Computed values

Crystal	Symmetry	Case	Method	Remark	Result
the reaction BH3* + Cl* → BH2* + HCl* on Cu(111)	-	-	optB88-vdW//rev-vdW-DF2	the same calculation in rev-vdW-DF2 missed its lab check	activation energy relative to the separately adsorbed reactants 1.65 eV
IrAl	Pm-3m	suspended (110)-oriented film, 2.33 nm in thickness,, thickness 11 ML, temperature 300 K, current direction [001]	r2SCAN	not checked against measurements	width-normalised ballistic conductance for a chemical potential shift of -0.2 eV 14.5 G₀/nm; width-normalised ballistic conductance for a chemical potential shift of -0.1 eV 13.5 G₀/nm; width-normalised ballistic conductance for a chemical potential shift of +0.1 eV 13.1 G₀/nm; width-normalised ballistic conductance for a chemical potential shift of +0.2 eV 12.8 G₀/nm
gas-phase reaction Si(tBu)F3 → SiHF3 + Me2C=CH2	-	-	transition-state theory on r²SCAN-D4//PBE0-D3(BJ)	not checked against measurements	lg(k∞/s⁻¹) at T = 200 °C -22.5; lg(k∞/s⁻¹) at T = 300 °C -16.2; lg(k∞/s⁻¹) at T = 400 °C -11.8
Cl occupying Ir sites at the coincidence-lattice interface of IrAl(110) against Ta-terminated TaN(0001) (WC structure)	-	1.14 nm² of interface per solute atom, surface cell ratio 9:16, relative rotation 5.9°, residual TaN strain -0.4% / -4.2%	r2SCAN	not checked against measurements; an idealized interface, with no sites tried inside the TaN; the host has moments that may be an artifact; the conductor would break within itself first	energy change on moving a substitutional solute atom from bulk IrAl to the TaN fracture surface -6.30 eV
perovskite-phase SrTiO₃ with 2 lanthanum substituted for strontium and 1 strontium vacancy for every 4 formula units	-	lowest arrangement found, stress-free, space group Amm2, pseudocubic axes a ≤ b ≤ c	PBEsol	not checked against measurements	a-axis length 3.836 Å; length of lattice vector b 3.881 Å; cell parameter along the c axis 3.881 Å; formula unit volume Vfu 57.78 Å^3; average cation–anion–cation bond angle between linked octahedra 165.0 deg
polar o-ZrO₂ with 6.25% of the cations replaced by Al and 1.56% of the O sites left vacant as compensation	-	(001) film, -3% biaxial strain, one Zr₃₀Al₂O₆₃ SQS	r²SCAN+rVV10	not checked against measurements	εr^S (static, mean) 25.3; static dielectric constant normal to the film at fixed strain 32.1; orientationally averaged ε∞ 4.97; εa at fixed strain (static, long axis) 19.9; static relative permittivity εr along the b axis at constant strain 23.8; κ along the polar axis c (static, fixed strain) 32.1
organosilicate glass (SiCOH) with 25% of the bridging O atoms replaced by CH₂ (Si₃₂C₁₆O₄₈H₃₂ supercell)	-	reaction Si-O + HF → Si-F + H-O of one molecule with one Si-O bond, single typical site: bond length 1.63 Å, Si under attack with 4 O neighbors, departing O with 2 Si neighbors and a bond angle of 144°	r²SCAN+rVV10	the glass is a bond-switching model; the highest of 2 saddles; rough, as the saddle's unstable mode wasn't resolved	zero-point energy correction to the transition-state energy relative to the free gas and the empty glass 0.10 eV
amorphous SiO2 with 4.1 OH per nm²	-	reaction O-H* + AlEt3 → O-AlEt2* + C2H6 (AlEt3 = triethylaluminium) at a full inhibitor layer of (dimethylamino)trimethylsilane (bound by SiMe3(NMe2) + H* → SiC3H9* + C2H7N; 2.8 per nm²), 1.45 nm² cell	optB88-vdW//r²SCAN+rVV10	not checked against measurements; one patch of a glass that a learned potential made; the slab has a lower form	energy of the transition state with respect to the separated reactants 0.84 eV; reaction barrier from the adsorbed state 1.71 eV; ΔETS, inhibited minus uninhibited surface, each at its best site 1.95 eV; reaction energy from the separated reactants to the adsorbed products -2.26 eV; energy of the separated products relative to the separated reactants -2.04 eV
hydrogenated amorphous silicon carbonitride (SiCN:H) with 39% H (modelled as Si36N22C28H54)	-	reaction Si-CH3 + H2 → Si-H + CH4 of one molecule with one Si-CH3 bond, at one 1.87 Å bond picked as typical, with the attacked Si bonded to 2 N and 2 C, and the leaving C to 3 H and 1 Si at angles of 107°, 111° and 115° to the bond, with the molecule beside it, before it reacts	r²SCAN+rVV10	the glass is a bond-switching model	net atomic charge on the attacked Si (Bader) 2.91 e; q_Bader(leaving C) -0.73 e; Bader charge on the attacking H atom of the molecule -0.02 e; Bader charge q(H) of the transferred atom 0.01 e
HI adsorbed at the Si-terminated (011) face of MnP-structured RhSi, with axes b < a < c	-	-	detailed balance with unit sticking on r²SCAN+rVV10//rev-vdW-DF2	the same calculation in rev-vdW-DF2 missed its lab check on binding energies; some starts fell apart, so it may be short-lived	log₁₀ of the desorption rate coefficient in s⁻¹ at 200 °C 9.8; log₁₀ of the desorption rate coefficient in s⁻¹ at 300 °C 10.6; log₁₀ of the desorption rate coefficient in s⁻¹ at 400 °C 11.1
Langmuir–Hinshelwood step cyclo[C(CH₂CH₃)(O)CHCHCHCH](a) + O(a) → cyclo[C(CH₂CH₃)(O)CHCCHCH](a) + OH(a) over Ir(211)	-	-	rev-vdW-DF2	not checked against measurements	reaction energy E_rxn, non-interacting separate adsorbates 0.69 eV
amorphous W₂N with an W vacancy	-	sample mean, one value per site	PBEsol on r²SCAN geometries	not checked against measurements; a learned potential made the glass; sites were chosen for an easy hop of the host's atom	vacancy migration barrier via a neighboring W atom 1.58 eV
a-InGaZnO (In:Ga:Zn = 1:3:2)	-	In atom (bonded to 5 O; 2.77 Å from the defect) at interstitial H (charge -1; as a hydroxyl; nearest metals Zn at 2.3 Å, Ga at 2.4 Å, Ga at 2.4 Å, In at 2.8 Å and In at 3.2 Å)	r2SCAN	such values missed their lab check, which had only other elements; a learned potential made the glass; metals trap two of the electrons, and in HSE06 such forms are almost never as stable as charge +1; includes a lasting rearrangement of the glass	¹¹⁵In quadrupolar coupling constant C_Q 163 MHz; η (EFG) 0.36
gas-phase reaction Al(CH3)ClF → AlF + CH3Cl	-	-	r²SCAN+rVV10//PBE0-D3(BJ)	the same calculation in ωB97M-V missed its lab check on main-group barriers; a bond opens before this saddle, over an unknown barrier	ΔH‡(298 K), single step 413.9 kJ/mol
the gas-phase ion-pair formation e⁻ + SiMeF → SiF⁺ + CH3⁻ + e⁻	-	-	ωB97M-V//ωB97X-D3(BJ)	not checked against measurements	thermochemical threshold Eth(0 K) 10.39 eV
interstitially incorporated Sn in amorphous Ti₃₇Al₂₇C₃₆	-	relaxed from the largest voids, site-averaged	r2SCAN	a learned potential made the glass	magnetic moment of Sn at the saddle point of the lowest-barrier hop 0.0 μB; nearest-neighbour distance of Sn at the saddle point of the lowest-barrier hop 2.54 Å